* gas-phase ion-pair formation e⁻ + CoCl2(OMe2) → CoCl2⁻ + Me2O⁺ + e⁻: B2GP-PLYP-D3(BJ)//ωB97X-D3(BJ) (remark: not checked against measurements; spin-contaminated) thermochemical threshold E_th(0 K) 8.07 eV
* isolated neutral Be–La atom pair, lowest-energy electronic solution found, vs. two non-interacting atoms: scalar-relativistic LDA (remark: not checked against measurements) two-body interaction energy at 1.5 Å separation 5.511 eV, two-body interaction energy at 1.6 Å separation 3.552 eV, two-body interaction energy at 1.8 Å separation 1.259 eV, two-body interaction energy at 2 Å separation -0.238 eV, two-body interaction energy at 2.2 Å separation -1.046 eV, two-body interaction energy at 2.4 Å separation -1.365 eV
* cobalt (0001) surface with a quarter of its top-layer atoms replaced by tin: r2SCAN+rVV10 (remark: the added element's arrangement is assumed) vacuum work function 4.46 eV
* O interstitial in amorphous In-Ga-Zn-O (In:Ga:Zn = 3:2:1), at a site where it rests at charge 0 as a peroxide ion, with O bonded to In at 2.35 Å, In at 2.38 Å, In at 2.44 Å, and O bonded to In at 2.13 Å, In at 2.17 Å, In at 2.43 Å: HISS (remark: a learned potential made the glass; not checked against measurements, and a related check on crystals missed; one site in one model) transition level ε(0/2-) measured down from the CBM 1.55 eV, transition level ε(0/2-) measured from the VBM 1.80 eV
* gaseous SeO2(OH), name: hydroxodioxoselenium: binary-encounter-Bethe (BEB) theory on Hartree-Fock orbitals with an ωB97M-V threshold (remark: not checked against measurements; its ionization threshold is unsure) k_ion (Maxwellian electrons, k_BT = 2 eV) 4.8e-17 m³/s, k_ion (Maxwellian electrons, k_BT = 3 eV) 5.7e-16 m³/s, k_ion (Maxwellian electrons, k_BT = 5 eV) 5.1e-15 m³/s, k_ion (Maxwellian electrons, k_BT = 10 eV) 3.4e-14 m³/s
* bare Mo(110) slab, Ru atom (in C5H5Ru; bonded to 5 C, and to 4 Mo of the surface) of the adsorbed product of the step RuCp2 → Ru(C5H5)* + C5H5*, areal coverage of 0.89 per square nanometer: RPBE ΔSCF on r2SCAN+rVV10 geometries (remark: its lab check passed, but had no case like this; its calibration, in a metal, may not carry over; the product may have lower forms; less sure for a transition metal in a compound) binding energy E_b of the ruthenium 3d5/2 level with respect to the Fermi energy after calibration to one experimental line 279.57 eV
* SiH₂I₂* dissociation into SiHI₂* and H* on the Si-terminated (112) surface of tetragonal MoSi₂ with 12.1 preadsorbed O atoms per nm², supercell area of 1.24 nm²: RPBE//rev-vdW-DF2 (remark: the layer has a lower arrangement that the search missed; the surface itself rearranges; may include a further rebuilding of the surface) transition-state level on the energy profile, with the gas-phase reactant as zero 1.68 eV
* reaction Ni(dmap)* → Ni(CH3N(CH3)CH2C(CH3)O)* + H* on Ni(111), dmap: 1-dimethylamino-2-propoxide: RPBE//rev-vdW-DF2 (remark: this method puts whole depositions too far uphill) surface reaction energy ΔE, each adsorbate in its own cell 0.05 eV
* O₃-based thermal ALD of ruthenium from [Ru(acac)2(CO)₂] on Ru(0001), doses: 10 Pa for 2 s then 100 Pa for 10 s, with 5 s purges, acac: acetylacetonate: a mean-field microkinetic model on optB88-vdW//rev-vdW-DF2 (worse than guessing on published processes) (remark: this model missed its lab check; the model has no sink for the precursor's carbon, so any that stays limits growth; self-limited growth) net number of Ru atoms deposited per unit area per cycle at 200 °C 1.9 atoms/nm², net number of Ru atoms deposited per unit area per cycle at 300 °C 2.4 atoms/nm², net number of Ru atoms deposited per unit area per cycle at 400 °C 2.9 atoms/nm²
* fluorite PtAl2(110) with one adsorbed F atom per cell, 148 Å² surface cell: LAK + Boltzmann transport (remark: the same calculation in r2SCAN missed its lab check on pure metals) non-specularity 1 − p of electron scattering (0 if specular) 0.451, surface-scattering contribution to the resistivity–thickness product per surface, thick-film limit, averaged over current directions 6.56 μΩ cm nm, Δρ·d per surface, thick-film limit, I ∥ [11̄0] 5.67 μΩ cm nm, Δρ·d per surface, thick-film limit, I ∥ [001] 7.45 μΩ cm nm, per-defect diffuse scattering cross section 14.1 Å², defect-induced increase in the resistivity-thickness product, scaled to a defect density of 1 nm⁻² 2.06 μΩ cm nm
* amorphous Al2O3 with 7.2 OH per nm², reaction SiMe2(nBu)(NMe2) → SiMe2(nBu)* + NMe2* (SiMe2(nBu)(NMe2) = butyl(dimethylamino)dimethylsilane), 2.22 nm² cell: r2SCAN+rVV10 (remark: one patch of a glass that a learned potential made; the slab has a lower form) d_TS(Si–O) of the bond formed in the reaction 1.87 Å, d_TS(N–Al) of the bond formed in the reaction 1.86 Å, Si–N separation at the saddle point for the bond that breaks 2.74 Å, lower limit of the transition-state imaginary frequency 104 cm^-1
* vacancy-compensated Gd-doped HfO₂ (monoclinic, P21/c) with 6.25% Gd on cation sites and 1.56% vacancies on O sites, epitaxially strained to the (001) plane of the polar phase at -2% biaxial strain, in its own lowest-energy orientation, single Hf₃₀Gd₂O₆₃ SQS: r2SCAN+rVV10 density 10.254 g/cm³, effective polar phonon frequency 358 cm^-1